Formula  System  Functional  Remark  H-N distance at the transition state (a bond that the reaction forms) [Å]  Co-N distance at the transition state (a bond that the reaction forms) [Å]  N-H distance at the transition state (a bond that the reaction breaks) [Å]  Co-N distance at the transition state (a bond that the reaction breaks, shorter of two) [Å]  Co-N distance at the transition state (a bond that the reaction breaks, longer of two) [Å]  Lower bound on the transition state's imaginary frequency [cm-1]
α-cristobalite SiO2(101) surface with a single-silanol density of 4.9 nm⁻²  reaction O-Co(iPr-amd)* + N2H4 → O-Co(NHNH2)* + HiPr-amd (co-reactant's ligand exchange; following O-H* + Co(iPr-amd)2 → O-Co(iPr-amd)* + HiPr-amd; the grafted Co is bonded to one O and one OH of the surface; iPr-amd = N,N'-diisopropylacetamidinato), surface supercell of 1.63 nm²  r2SCAN+rVV10  the reference surface isn't in its lowest form; the reference surface relaxed to a lower form  1.31  1.99  1.29  1.96  2.81  1068